Simulation summary

amorphous Si₂N₂O slab bearing NH₂ (1.7 nm⁻²), OH (3.4 nm⁻²) and NH (3.4 nm⁻²), reaction N-H* + MoCl5 → N-MoCl4* + HCl, 1.18 nm² surface unit cell, gas-phase pressure of 10 Pa / transition-state theory on HSE06-D3(BJ)//r2SCAN+rVV10 (remark: not checked against measurements; its edge-sharing tetrahedra may be unusually reactive; one patch of a glass that a learned potential made; the adsorbed by-product has given its proton to another atom; the slab has a lower form; with estimated vibrations) / Arrhenius activation energy for desorption of the gaseous product at 250 °C 0.84 eV / log10 k_des (k_des in s⁻¹) for the gaseous product at 250 °C 4.9
disordered RuO₂ layer on Ru(0001), with 3.8 OH per nm² (a model of ruthenium's native oxide), reaction C4H9S* + H2O → BuSH + OH* at a full inhibitor layer of butanethiol (bound by BuSH + OH* → C4H9S* + H2O; 3.8 per nm²), 1.57 nm² surface unit cell, gas-phase pressure of 10 Pa / transition-state theory on r2SCAN+rVV10 (remark: this method missed its lab check on layers' densities and losses; one patch of a glass that a learned potential made) / Arrhenius activation energy for desorption of the gaseous product at 250 °C 0.84 eV / base-10 logarithm of the Arrhenius A factor for release of the gaseous product from the surface, in s⁻¹, at 250 °C 18.8 / log10 k_des (k_des in s⁻¹) for the gaseous product at 250 °C 10.7
amorphous Al₂O₃ with 7.2×10¹⁴ OH/cm², reaction O-H* + GaCl3 → O-GaCl2* + HCl, 1.11 nm² surface unit cell, gas-phase pressure of 10 Pa / transition-state theory on optB88-vdW//r2SCAN+rVV10 (remark: not checked against measurements; one patch of a glass that a learned potential made; other bonds change too; the slab has a lower form) / Arrhenius activation energy for desorption of the gaseous product at 250 °C 0.32 eV / log10 k_des (k_des in s⁻¹) for the gaseous product at 250 °C 11.8
methylated a-SiO₂ slab modeling SiOCH, bearing 2.8 Si-CH₃ groups and 1.4 OH groups per nm², reaction O-H* + Mn(iPr-amd)2 → O-Mn(iPr-amd)* + HiPr-amd (Mn(iPr-amd)2 = bis(N,N'-diisopropylacetamidinato)manganese), 1.45 nm² surface unit cell, gas-phase pressure of 10 Pa / transition-state theory on r2SCAN+rVV10 (remark: not checked against measurements; an upper limit; one patch of a glass that a learned potential made; the slab may have a lower form) / Arrhenius activation energy for desorption of the gaseous product at 250 °C 1.53 eV / base-10 logarithm of the Arrhenius A factor for release of the gaseous product from the surface, in s⁻¹, at 250 °C 19.8 / log10 k_des (k_des in s⁻¹) for the gaseous product at 250 °C 5.1
amorphous HfO₂ with 6.7×10¹⁴ OH/cm², reaction O-H* + Hf(MeCp)2Me2 → O-Hf(MeCp)2Me* + CH4 (Hf(MeCp)2Me2 = dimethylbis(methylcyclopentadienyl)hafnium) at a full inhibitor layer of acetylacetone (enol) (bound by Hacac + OH* → C5H7O2* + H2O; 3.3 per nm²), less one molecule per cell,, 1.19 nm² surface unit cell, gas-phase pressure of 10 Pa / transition-state theory on ωB97M-V//r2SCAN+rVV10 (remark: not checked against measurements; a surface atom is drawn up, over an unknown barrier; one patch of a glass that a learned potential made; with estimated vibrations) / Arrhenius activation energy for desorption of the gaseous product at 250 °C 0.04 eV / log10 k_des (k_des in s⁻¹) for the gaseous product at 250 °C 12.6
clean TiN(100) surface, reaction [C4H9S]* + GaCl3 → Cl* + [C4H9S]GaCl2 at a full inhibitor layer of butanethiol (bound by BuSH → C4H9S* + ½ H2; 5.6 per nm²), less one molecule per cell,, 1.78 nm² surface unit cell, gas-phase pressure of 10 Pa / transition-state theory on optB88-vdW//r2SCAN+rVV10 (remark: not checked against measurements; in the adsorbed product the ligand only bridges to the surface; the reference layer relaxed to a lower form; with estimated vibrations) / Arrhenius activation energy for desorption of the gaseous product at 250 °C 1.27 eV / log10 k_des (k_des in s⁻¹) for the gaseous product at 250 °C 7.3
wurtzite CoO(0001) with 5.7 bridging OH per nm² (a model of cobalt's native oxide), reaction Mo(cht)(CO)3 → C10H7MoO3* + H* (by C-H scission, and then H2O leaves to the gas, taking the surface's OH with it; Mo(cht)(CO)3 = tricarbonyl(cycloheptatriene)molybdenum), 1.40 nm² cell, gas at 10 Pa / transition-state theory on r2SCAN+rVV10 (remark: not checked against measurements) / Arrhenius activation energy for desorption of the gaseous product at 250 °C 0.86 eV / base-10 logarithm of the Arrhenius A factor for release of the gaseous product from the surface, in s⁻¹, at 250 °C 16.3 / log10 k_des (k_des in s⁻¹) for the gaseous product at 250 °C 8.1
Si(100)-(2×1), with one NH2 and one H on each dimer, and every NH2 on the same side of the row, reaction N-H* + HfCl4 → N-HfCl3* + HCl at a full inhibitor layer of butanethiol (bound by BuSH + NH2* → C4H9S* + NH3; 3.4 per nm²), less one molecule per cell,, 1.18 nm² cell, gas at 10 Pa / transition-state theory on ωB97M-V//r2SCAN+rVV10 (remark: not checked against measurements; with estimated vibrations) / Arrhenius activation energy for desorption of the gaseous product at 250 °C 0.24 eV / log10 k_des (k_des in s⁻¹) for the gaseous product at 250 °C 12.2
hydroxylated rutile SnO₂(110) surface, terminal OH density 4.7 nm⁻² and bridging OH density 4.7 nm⁻², reaction O-H* + HfCl4 → O-HfCl3* + HCl, 1.29 nm² surface unit cell, gas-phase pressure of 10 Pa / transition-state theory on r2SCAN+rVV10 (remark: not checked against measurements; sensitive to the slab's thickness) / Arrhenius activation energy for desorption of the gaseous product at 250 °C 0.35 eV / base-10 logarithm of the Arrhenius A factor for release of the gaseous product from the surface, in s⁻¹, at 250 °C 15.5 / log10 k_des (k_des in s⁻¹) for the gaseous product at 250 °C 12.1
amorphous Ta₂O₅ with 4.7×10¹⁴ OH/cm², reaction Ru(PhEt)(Et-chd) → RuC8H12* + C8H10* (and then C8H10 leaves to the gas; Ru(PhEt)(Et-chd) = (1-ethyl-1,4-cyclohexadiene)(ethylbenzene)ruthenium), 1.27 nm² surface unit cell, gas-phase pressure of 10 Pa / transition-state theory on optB88-vdW//r2SCAN+rVV10 (remark: not checked against measurements; one patch of a glass that a learned potential made; the slab has a lower form) / Arrhenius activation energy for desorption of the gaseous product at 250 °C 0.74 eV / log10 k_des (k_des in s⁻¹) for the gaseous product at 250 °C 10.1
bare (111) face of copper, reaction C12H28NSi* + H2O → SiMe2(nOct)(NMe2) + OH* at a full inhibitor layer of (dimethylamino)dimethyl(octyl)silane (bound by SiMe2(nOct)(NMe2) → SiC12H28N* + ½ H2; 1.3 per nm²), 1.48 nm² surface unit cell, gas-phase pressure of 10 Pa / transition-state theory on rev-vdW-DF2//r2SCAN+rVV10 (remark: r2SCAN+rVV10 missed its lab check on layers' densities and losses) / Arrhenius activation energy for desorption of the gaseous product at 250 °C 1.37 eV / log10 k_des (k_des in s⁻¹) for the gaseous product at 250 °C 6.3
Cu2O(100) with 5.6 bridging OH per nm² (a model of copper's native oxide), carrying the product of O-H* + CoCp2 → O-Co(C5H5)* + CpH, reaction Co(C5H5)* + H2 → CoH* + CpH, 1.43 nm² surface unit cell, gas-phase pressure of 10 Pa / transition-state theory on optB88-vdW//r2SCAN+rVV10 (remark: not checked against measurements; its electronic state is in doubt; the precursor's own reaction is doubtful) / Arrhenius activation energy for desorption of the gaseous product at 250 °C 1.78 eV / log10 k_des (k_des in s⁻¹) for the gaseous product at 250 °C 1.1
a-Si₃N₄ with an areal density of 4.3 per nm² for NH₂ and 4.3 per nm² for NH, reaction C2H2N3* + H2O → triazole + OH* at a full inhibitor layer of 1,2,4-triazole (bound by triazole + NH2* → C2H2N3* + NH3; 3.4 per nm²), 1.16 nm² surface unit cell, gas-phase pressure of 10 Pa / transition-state theory on r2SCAN+rVV10 (remark: this method missed its lab check on layers' densities and losses; its edge-sharing tetrahedra may be unusually reactive; one patch of a glass that a learned potential made; the slab has a lower form) / Arrhenius activation energy for desorption of the gaseous product at 250 °C 0.92 eV / base-10 logarithm of the Arrhenius A factor for release of the gaseous product from the surface, in s⁻¹, at 250 °C 16.7 / log10 k_des (k_des in s⁻¹) for the gaseous product at 250 °C 7.9
amorphous WO3 with 4.1 OH per nm² (a model of tungsten's native oxide), carrying the product of O-H* + Ru(EtCp)(NC4H4) → O-Ru(EtCp)* + pyrrole, reaction Ru(EtCp)* + H2 → RuH* + EtCpH, 1.46 nm² cell, gas at 10 Pa / transition-state theory on HSE06-D3(BJ)//r2SCAN+rVV10 (remark: not checked against measurements; a structure isn't fully relaxed; one patch of a glass that a learned potential made; the reference surface relaxed to a lower form; with estimated vibrations) / Arrhenius activation energy for desorption of the gaseous product at 250 °C 3.19 eV / log10 k_des (k_des in s⁻¹) for the gaseous product at 250 °C -11.8
AlN(0001), with NH2 on three in four of the top Al atoms and NH3 on the rest, carrying the product of N-H* + Ru(dmpd)2 → N-Ru(dmpd)* + Hdmpd, reaction Ru(dmpd)* + H2 → RuH* + Hdmpd, 1.00 nm² surface unit cell, gas-phase pressure of 10 Pa / transition-state theory on rev-vdW-DF2//r2SCAN+rVV10 (remark: not checked against measurements; a structure isn't fully relaxed; the polar slab has an unscreened field; the precursor's own reaction is doubtful; the reference surface relaxed to a lower form) / Arrhenius activation energy for desorption of the gaseous product at 250 °C 2.55 eV / log10 k_des (k_des in s⁻¹) for the gaseous product at 250 °C -5.2
hydroxylated m-ZrO₂(1̄11) surface (4.5 bridging OH/nm²), reaction Ru(C6H6)(chd) → Ru(C6H6)* + chd (Ru(C6H6)(chd) = (benzene)(1,3-cyclohexadiene)ruthenium), 1.33 nm² surface unit cell, gas-phase pressure of 10 Pa / transition-state theory on optB88-vdW//r2SCAN+rVV10 (remark: not checked against measurements) / Arrhenius activation energy for desorption of the gaseous product at 250 °C 0.59 eV / log10 k_des (k_des in s⁻¹) for the gaseous product at 250 °C 10.9